Relaxed structures from a DFT study of these cases:
- solid Cr(py)(CO)3; molecular crystal
- gaseous Cr(py)(CO)3

They can include metastable forms, forms that only their symmetry keeps from distorting, and reference structures, such as a clean host or a free molecule. Many lattices were held, and may come from another functional.

The crystal (CrC8H5NO3), relaxed in rev-vdW-DF2 with the lattice free:
{"group": "P2_1/c", "cell": {"a": 10.619, "b": 7.548, "c": 10.913, "beta": 112.83}, "sites": [["C", "4e", 0.0638, 0.1533, 0.2661], ["C", "4e", 0.0878, 0.0618, 0.386], ["C", "4e", 0.1819, 0.6071, 0.6648], ["C", "4e", 0.2125, 0.092, 0.4951], ["C", "4e", 0.2732, 0.1979, 0.8585], ["C", "4e", 0.3051, 0.2176, 0.4828], ["C", "4e", 0.3278, 0.686, 0.909], ["C", "4e", 0.4134, 0.0364, 0.2841], ["Cr", "4e", 0.2591, 0.0189, 0.3191], ["H", "4e", 0.0133, 0.5347, 0.8904], ["H", "4e", 0.0299, 0.6315, 0.3217], ["H", "4e", 0.2371, 0.0178, 0.5871], ["H", "4e", 0.3449, 0.1043, 0.8445], ["H", "4e", 0.4021, 0.2453, 0.5642], ["N", "4e", 0.1539, 0.2267, 0.751], ["O", "4e", 0.1313, 0.6869, 0.5653], ["O", "4e", 0.3729, 0.6838, 0.4686], ["O", "4e", 0.4875, 0.5471, 0.2388]]}

A free molecule (8 C, 1 Cr, 5 H, 1 N and 3 O atoms), relaxed in rev-vdW-DF2:
18
pbc="F F F"
H 0.599 -2.657 0.455
H 2.284 1.104 1.093
H -1.716 -1.818 1.001
H 0.046 2.114 1.668
H -2.009 0.637 1.556
O 0.004 -1.849 -2.862
O 1.77 1.865 -2.24
O -2.358 1.407 -1.752
C 0.023 -1.105 -1.963
C 1.102 1.169 -1.584
C -1.417 0.887 -1.292
N 1.558 -0.829 0.771
C 0.439 -1.615 0.741
C 1.381 0.489 1.097
C -0.86 -1.147 1.06
C 0.127 1.054 1.433
C -1.018 0.224 1.369
Cr 0.047 0.072 -0.55
